DFT results

formula, symmetry, theory, E_onset (α = 10 μm⁻¹) [eV], reflectivity R(λ = 589 nm) [%], refractive index n (λ = 589 nm), extinction coefficient k at 589 nm, refractive index n (λ = 193 nm), extinction coefficient k at 193 nm
Sc2In2P3F3, C2, GW (G0W0@r2SCAN), 2.365, 28.05, 3.235, 0.219, 1.492, 1.661